Task: estimate the r²SCAN result for a Re atom occupying a Si lattice site in rhodium silicide (RhSi) (space group #62) (chemical-potential range limited by precipitation of the pure elements or by vacancies forming spontaneously, without other compounds as competing phases) (remark: not checked against measurements).
Answer: solution energy of Re under Rh-rich conditions, relative to bulk Re 2.58 eV and solution energy of Re under Si-rich conditions, relative to bulk Re 4.27 eV

Task: estimate the PBEsol on rescaled r²SCAN geometries result for interstitial C in TiSi2 (space group Cmcm) (most stable site, C taken from CH4 with release of H2) (remark: not checked against measurements).
Answer: heat of solution without zero-point correction 3.75 eV and E_sol incl. r2SCAN ZPE 3.22 eV

Task: estimate the PBEsol on rescaled r²SCAN geometries result for oxygen trapped by the zirconium vacancy in zirconium nitride (ZrN) (space group #225) (vacancy creation plus O insertion beside 3 Zr and 4 N, H2O dissociating to supply O and give off H2, removed Zr at the pure element's chemical potential) (remark: not checked against measurements; a site further from the vacancy may bind it more).
Answer: heat of solution without zero-point correction 5.44 eV and E_sol incl. r2SCAN ZPE 5.24 eV

Q: What does RPBE on r²SCAN geometries give for a Rh atom occupying a Hf lattice site in hafnium nitride (HfN) (space group #225) (chemical-potential range limited by precipitation of the pure elements or by vacancies forming spontaneously, without other compounds as competing phases) (remark: not checked against measurements)?
A: The solution energy of Rh under Hf-rich conditions, relative to bulk Rh is 2.92 eV and the solution energy of Rh under N-rich conditions, relative to bulk Rh is 2.15 eV.